Calculated properties

a 5-atom Mo cluster on α-cristobalite SiO2(101) with 4.9 single silanols per nm² (lowest flat-lying form) was studied in r2SCAN+rVV10 (remark: the flat form isn't level), where its shortest Mo-Mo distance in the cluster equals 2.05 angstrom, its nearest-neighbour distance to surface O equals 2.25 angstrom, its sum of the Bader charges of the cluster atoms equals 0.23 e, its μ_spin(cluster), Hirshfeld equals 0.1 Bohr magnetons and its E_adh (vs. isolated cluster at its as-adsorbed geometry, positive if bound) equals 2.28 eV.

Mo_n (n = 2) on a fluorinated α-Al2O3(0001) slab with 15.3 bridging F per nm² (most stable isomer lying flat on the surface) was studied in r2SCAN+rVV10, where its shortest Mo-Mo distance in the cluster equals 2.01 angstrom, its nearest-neighbour distance to surface F equals 3.03 angstrom, its sum of the Bader charges of the cluster atoms equals 0.08 e, its μ_spin(cluster), Hirshfeld equals 0.0 Bohr magnetons and its E_adh (vs. isolated cluster at its as-adsorbed geometry, positive if bound) equals 0.26 eV.